Calculated properties

Crystal  Symmetry  Theory  Net moment [μB/atom]
BaCa4V5O15  P1  r2SCAN meta-GGA  0.1